Simulation summary

compound & space group & method & E$_f$ [eV/atom] \\
\hline
InVSbO$_6$ & C2/c & r²SCAN+U & -1.99 \\
FeCo$_3$ & I4/mmm & r2SCAN meta-GGA & 0.00 \\
TaRh$_4$Zn$_3$ & P4/mmm & r2SCAN meta-GGA & -0.64 \\
MnCu$_3$Au$_4$ & Pmma & r2SCAN meta-GGA & -0.12 \\
Au$_5$Zn$_2$Al$_2$ & C2/m & r2SCAN meta-GGA & -0.26 \\
LiSrLa3FeO8 & Amm2 & r²SCAN+U & -3.08 \\
Y$_2$ScZr$_3$N$_6$ & C2/m & r2SCAN meta-GGA & -2.00 \\
Fe$_6$Ni$_5$Zn & Cmmm & r2SCAN meta-GGA & -0.08 \\